compound & space group & functional & density of states N(E) averaged over approximately E$_F$ ± 0.4 eV [states/eV per atom] \\
\hline
CGaTa$_2$ & R3m, No. 160 & DFT (PBEsol) & 0.312 \\